DFT results

BeAl2O4 (Fd-3m) was studied in r²SCAN, where its formation energy per atom equals -3.19 eV atom⁻¹. In experiments on BeAl2O4 (Pnma), the formation enthalpy is -2291.2 kJ/mol (298 K).
KSmTe2 (R-3m) was studied in GGA-PBE, where its formation energy per atom equals -1.42 eV atom⁻¹.
Within r2SCAN+U, TiCoK2O4 (C2/m, monoclinic) is found to have a formation energy per atom of -2.19 eV atom⁻¹.
RhTlF6 (R-3, rhombohedral) was studied in r²SCAN, where its formation energy per atom equals -1.89 eV atom⁻¹.
Hg3Li8S6 (C2, monoclinic) was studied in r²SCAN, where its formation energy per atom equals -1.08 eV atom⁻¹.
Within r²SCAN, U3CaO10 (P1, triclinic) is found to have a formation energy per atom of -3.31 eV atom⁻¹.
Within r²SCAN, RhFeO4 (Cmmm, orthorhombic) is found to have a formation energy per atom of -1.15 eV atom⁻¹.
Within r²SCAN, Gd4KN4F (I4/m, tetragonal) is found to have a formation energy per atom of -1.84 eV atom⁻¹.
Nb3Rb2Cl9 (C2/m, monoclinic) was studied in r2SCAN+rVV10, where its formation energy per atom equals -1.84 eV atom⁻¹.
LuB3O6 (Cc, monoclinic) was studied in GGA-PBE, where its formation energy per atom equals -2.61 eV atom⁻¹.
Within GGA-PBEsol, ReZr2H6 (I4/mmm, tetragonal) is found to have a formation energy per atom of -0.37 eV atom⁻¹.
Cu3Si (Pm-3m) was studied in r²SCAN, where its formation energy per atom equals -0.04 eV atom⁻¹. Measurements on Cu3Si (phase not stated) find a formation enthalpy of -13.6 kJ/mol, or -0.0352 eV/atom.
CsBC2O6 (Cc) was studied in GGA-PBE, where its formation energy per atom equals -1.74 eV atom⁻¹.
Within r2SCAN+U, CsCr2F6 (P-1) is found to have a formation energy per atom of -3.00 eV atom⁻¹.
Within r2SCAN+rVV10, ScFeLiS3 (Cmc21, orthorhombic) is found to have a formation energy per atom of -1.44 eV atom⁻¹.
Pt3Mn2TiSb3 (Imm2, orthorhombic) was studied in r2SCAN+rVV10, where its formation energy per atom equals -0.70 eV atom⁻¹.
Within r2SCAN+rVV10, ZnNi3BaSi4 (Cmcm, orthorhombic) (spin-unpolarized) is found to have a formation energy per atom of -0.43 eV atom⁻¹.
CrRbTe2 (P-3m1, trigonal) was studied in r2SCAN+rVV10, where its formation energy per atom equals -0.79 eV atom⁻¹.
BaCa(CO3)2 (P21/m) was studied in r²SCAN, where its formation energy per atom equals -2.44 eV atom⁻¹.
Within r²SCAN, cesium hexafluoromanganate(IV) (Fm-3m, cubic) is found to have a formation energy per atom of -3.02 eV atom⁻¹.
Within r²SCAN, EuGa2O7B2 (C2, monoclinic) is found to have a formation energy per atom of -2.50 eV atom⁻¹.
CoLaC2 (Amm2, orthorhombic) was studied in r²SCAN, where its formation energy per atom equals -0.28 eV atom⁻¹.
Within r²SCAN, Pd6TmSb (Fm-3m, cubic) is found to have a formation energy per atom of -0.66 eV atom⁻¹.
Yb3SrF8 (Pm-3m, cubic) was studied in HSE, where its formation energy per atom equals -3.95 eV atom⁻¹.